{"compound": "amorphous HfO₂ with 6.7 OH/nm²", "system": "reaction [C4H9S]* + Hf(MeCp)2Me(OMe) → Me* + [C4H9S]Hf(MeCp)2(OMe) (Hf(MeCp)2Me(OMe) = methoxo(methyl)bis(methylcyclopentadienyl)hafnium) at a full inhibitor layer of butanethiol (bound by BuSH + OH* → C4H9S* + H2O; 3.3 per nm²), 1.19 nm² supercell, gas pressure 10 Pa", "method": "transition-state theory on optB88-vdW//r²SCAN+rVV10", "remark": "not checked against measurements; one patch of a glass that a learned potential made; with estimated vibrations", "log10 of net reaction events per site per second at 150 °C, disregarding competing reactions": -10.4, "log10 of net reaction events per site per second at 250 °C, disregarding competing reactions": -9.1, "log10 of net reaction events per site per second at 350 °C, disregarding competing reactions": -8.3}
{"compound": "amorphous TiO₂ with 4.1 OH/nm²", "system": "reaction [C4H9S]* + TiCl4 → Cl* + [C4H9S]TiCl3 at a full inhibitor layer of butanethiol (bound by BuSH + OH* → C4H9S* + H2O; 2.7 per nm²), 1.46 nm² periodic slab model", "method": "r²SCAN+rVV10", "remark": "not checked against measurements; in the adsorbed product the ligand only bridges to the surface; one patch of a glass that a learned potential made", "reaction energy from the separated reactants to the adsorbed products [eV]": -1.10}
{"compound": "Si(001)-(2×1) with all other surface sites capped by H", "system": "reaction Cl* + H* → HCl(g) (recombinative desorption) with one atom from each of two neighbouring top atoms that aren't dimerised (SiH-Cl and GeH-H), 2.36 nm² simulation cell", "method": "HSE06-D3(BJ)//r²SCAN+rVV10", "remark": "r2SCAN+rVV10 missed its lab check on barriers; a lower path may exist", "activation barrier [eV]": 2.06, "reverse barrier height with respect to the products in their adsorbed state [eV]": 1.45}
{"compound": "bare Mo(110)", "system": "surface Mo atom (bonded to H and 10 Mo; level with the adsorbate-free surface's top heavy atom; one of 6 alike) beside reacted GeH4 (split into GeH (on Mo) and 3 × H (on Mo)), coverage 0.89 per nm²", "method": "r²SCAN+rVV10", "remark": "other products may be lower", "internuclear distance of the molybdenum-hydrogen bond [Å]": 2.03, "lower end of the Mo–Mo bond-length range [Å]": 2.66, "longest Mo-Mo bond distance [Å]": 3.15}
{"compound": "tetragonal Pd₂YSi₂", "space_group": "I4/mmm, #139", "system": "J ⟂ [010] within the (101) surface plane, single crystal, Fuchs-Sondheimer-type diffuse surfaces with p = 0", "method": "r²SCAN + a Boltzmann size-effect model", "remark": "not checked against measurements; its bulk resistivity comes from a calculation that missed its lab check", "line resistivity at 295 K (5 nm CD, aspect ratio 1) [μΩ-cm]": 23.6, "line resistivity at 295 K (10 nm CD, aspect ratio 1) [μΩ-cm]": 17.0, "line resistivity at 295 K (20 nm CD, aspect ratio 1) [μΩ-cm]": 13.6}
{"compound": "low-density amorphous InGaZnO₄ (4.75 g/cm³)", "system": "O atom (neighbours Zn at 1.98 Å (which has 4 O), Zn at 1.99 Å (4 O), Zn at 2.02 Å (4 O), In at 2.07 Å (5 O)), pristine, quenched model 5", "method": "r2SCAN", "remark": "not checked against measurements; a learned potential made the glass", "O 1s XPS binding energy shift (initial-state approximation) referenced to the mean of all O sites in the defect-free film [eV]": 0.40}
{"compound": "C", "space_group": "Fd-3m", "system": "As on C's site, charge +1, no free-carrier scattering", "method": "HSE06 (partly with r²SCAN force constants) + T-matrix and Boltzmann transport", "remark": "the same calculation in r2SCAN missed its lab check on dopants that give free carriers; from a small supercell, whose images affect the defect strongly", "κ_lat(300 K) at a defect concentration of 1×10¹⁷ cm⁻³ [W m⁻¹ K⁻¹]": 2590, "lattice thermal conductivity at room temperature for a defect concentration of 1 × 10¹⁸ cm⁻³ [W m⁻¹ K⁻¹]": 2400, "phononic thermal conductivity at room temperature with 1 × 10¹⁹ defects per cubic centimetre [W m⁻¹ K⁻¹]": 1670, "lattice thermal conductivity (LTC) with 1 × 10^20 defects/cm^3 at room temperature [W m⁻¹ K⁻¹]": 644}
{"compound": "reaction HBr + GaCl₂(NH₂)(H₂O) → NH₃ + GaBrCl₂(H₂O) in aqueous solution", "system": "solutes in molecular (undissociated) form, 1 M in pure water, implicit solvation only", "method": "DLPNO-CCSD(T)/CBS//B3LYP-D4 plus ωB97M-V/SMD solvation", "remark": "checked against only a few measurements", "Gibbs free energy of reaction at 25 °C [kJ mol⁻¹]": -11.9}
{"compound": "gaseous (CH3)2NCHCH2CH3", "method": "ωB97M-V//ωB97X-D3(BJ)", "remark": "not checked against measurements; the ion is at best metastable", "AEA [eV]": -0.26}
{"compound": "4H polytype of SiC (P6₃mc) with boron substituted for 2.08% of its silicon atoms (1.0×10²¹ dopants per cm³)", "system": "ordered neutral h-site dopants, 4 C neighbors, undoped-host lattice (r2SCAN), site sym. 3m, w/o SOC", "method": "HSE06 on r²SCAN geometries", "remark": "this method missed its lab check; another form is close in energy, and other methods may prefer it", "optical mass for E ∥ c in the rigid-band model of the undoped crystal at matched hole density [m₀]": 0.959, "optical mass m*_opt normal to c (undoped host, rigid bands, same hole concentration) [m₀]": 1.08}
{"compound": "surface reaction CH₂C(O)CHC(C)O(ads) + O(ads) → CHC(O)CHC(C)O(ads) + OH(ads) on Rh(211)", "method": "RPBE//rev-vdW-DF2", "activation barrier with respect to the separately adsorbed reactants [eV]": 2.00}
{"compound": "wurtzite ZnO", "space_group": "P63mc", "system": "As on Zn's site, charge +2, spin 1/2, about C3v symmetry, nucleus: O with 1 As at 1.86 Å and 3 Zn at 2.09 to 2.14 Å, 1.86 Å from the atom with the most spin, mean of 3 alike", "method": "PBEsol on HSE06 geometries", "remark": "this charge is never the stable one", "isotropic ¹⁷O hyperfine constant A_iso [MHz]": -125, "b(¹⁷O) in A∥ = a + 2b [MHz]": -20.5, "CQ(¹⁷O) [MHz]": -5.33, "Voronoi atomic spin population ρ [electrons]": 0.134}